First-principles data

Formula  Space group  Method  m*h,a [m0]  Hole eff. mass (b direction) [m0]  mh* along c [m0]
AsBeBr  Cmcm, no. 63  r2SCAN+rVV10  0.28  1.8  1.9